First-principles data

tetragonal ordered Mg0.2Hg0.8S0.2Te0.8 (I-4m2), under an applied pressure of 4.5 GPa / PBEsol (remark: without LO-TO splitting) / highest optical phonon frequency at Γ 296 cm^-1
rhombohedral InSbGeTe4 (R3m) / rVV10 / volume 32 Å³ per atom